DFT results

Crystal & Symmetry & Case & Theory & Remark & Result \\
\hline
cubic NTi & Fm-3m, No. 225 & in tension along [210], other stresses relaxed & DFT (r2SCAN) & - & transverse strain perpendicular to the loading direction and to [001] at 1% tensile strain -0.3 %; transverse strain perpendicular to the loading direction and to [001] at 2.5% tensile strain -0.6 %; transverse strain perpendicular to the loading direction and to [001] at 5% tensile strain -1.2 %; transverse strain perpendicular to the loading direction and to [001] at 7.5% tensile strain -1.7 %; transverse strain perpendicular to the loading direction and to [001] at 10% tensile strain -2.2 % \\
NiAl & Pm-3m & under a constant hydrostatic pressure of 8 GPa, in tension along [111], other stresses relaxed, stress and strain counted from the hydrostatic state & DFT (r2SCAN) & past the first instability in r2SCAN & transverse strain perpendicular to the loading direction and to [1-10] at 15% tensile strain -3.1 %; transverse strain perpendicular to the loading direction and to [1-10] at 17.5% tensile strain -3.6 %; transverse strain perpendicular to the loading direction and to [1-10] at 20% tensile strain -4.1 %; transverse strain perpendicular to the loading direction and to [1-10] at 22.5% tensile strain -4.6 %; transverse strain perpendicular to the loading direction and to [1-10] at 25% tensile strain -5.1 %; transverse strain perpendicular to the loading direction and to [1-10] at 27.5% tensile strain -5.6 % \\